Computed values

When an N atom (bonded to 5 Ta at 2.12 to 2.32 Å; in the electrode's outer plane) in a stack of m-phase HfO2(001) contacted on both sides by TaN(001) is calculated with r²SCAN ΔSCF (remark: atoms' shifts narrowly missed their lab check; one small model of the interface; the stack has a lower, rebuilt form), the N 1s XPS peak position in binding energy (EF = 0, calibrated to one measured peak) is 397.76 eV and the EB(N 1s) − mean EB(N 1s, electrode interior) is 0.05 eV. When RP-structured Ca4Hf3O10 (P21/c symmetry, under stress-free conditions) is calculated with r²SCAN+rVV10 (remark: not checked against measurements; the Ruddlesden-Popper cell can't hold tilts that may lower it), the avg. bond distance for Ca is 2.403 Å, the minimum Ca bond distance d_min is 2.248 Å, the effective coordination number of Ca is 5.8, the maximum deviation of calcium from its ideal crystallographic position is 0.33 Å, the avg. bond distance for Hf is 2.080 Å and the minimum Hf bond distance d_min is 2.054 Å. When randomly distributed O interstitials in Al3Sc (scandium trialuminide) in Pm-3m, no. 221 (c = 5.8/100 per lattice site) is calculated with DFT (PBEsol), the minimum O–O nearest-neighbor distance is 2.73 Å, the smallest separation between any oxygen atom and its nearest scandium neighbour is 2.07 Å, the smallest separation between any oxygen atom and its nearest aluminum neighbour is 1.81 Å, the minimum Sc–Sc nearest-neighbor distance is 3.89 Å, the smallest separation between any scandium atom and its nearest aluminum neighbour is 2.75 Å and the minimum Al–Al nearest-neighbor distance is 2.73 Å. When a Ga atom (bonded to 5 O; 3.18 Å from the defect) at interstitial H (charge -1; as H on metal; nearest metals Ga at 1.6 Å, In at 2.5 Å, In at 2.8 Å, In at 3.1 Å and Ga at 3.2 Å) in amorphous InGaZnO4 (a-InGaZnO4) is calculated with r2SCAN meta-GGA (remark: not checked against measurements; a learned potential made the glass; usually not the lowest form at this charge; without the cell's charged background, about 0.2 eV higher per unit of positive charge; with the core hole its sign may differ), the initial-state ΔBE(Ga 1s) vs. the Ga mean in the defect-free film is -0.13 eV and the initial-state gallium 1s core-electron binding energy minus that of the same atom without the defect is -0.03 eV.